DFT results

r2SCAN gives dissolved Hf in RhSi (Pnma) (rich limits set by the pure elements or spontaneous vacancies, ignoring other compounds) (remark: this method missed its lab check; may not be converged with the cell's size; this route is in doubt) an equilibrium E_a for Rh-vacancy-assisted diffusion from the ground-state site, Rh-rich of 7.52 eV and a Q (V_Rh mechanism, equilibrium, Si-rich, from the most stable site) of 3.83 eV.
r2SCAN gives Pt in solid solution in RhAl (Pm-3m, #221) (chemical-potential range limited by precipitation of the pure elements or by vacancies forming spontaneously, without other compounds as competing phases) (remark: this method missed its lab check; this route is in doubt) an equilibrium E_a for Rh-vacancy-assisted diffusion from the ground-state site, Rh-rich of 5.30 eV, a Q (V_Al mechanism, equilibrium, Rh-rich, from the most stable site) of 2.68 eV, a Q (V_Rh mechanism, equilibrium, Al-rich, from the most stable site) of 3.40 eV and an equilibrium E_a for Al-vacancy-assisted diffusion from the ground-state site, Al-rich of 7.91 eV.